Simulation summary

Formula  Theory  Remark  Result
CH3I(a) → CH3(a) + I(a) on the Mo(321) facet  r2SCAN+rVV10//rev-vdW-DF2  the same calculation in rev-vdW-DF2 missed its lab check  E_TS − E_IS, with the adsorbed reactant as initial state 0.10 eV; E_TS relative to the gas-phase reactant -1.36 eV
surface reaction RuH(PF2)(PF3)_ads → RuH(PF2)_ads + PF3_ads over Ru(0001)  r2SCAN+rVV10//rev-vdW-DF2  the same calculation in rev-vdW-DF2 missed its lab check; an earlier saddle may be higher  E_TS − E_IS, with the adsorbed reactant as initial state 0.40 eV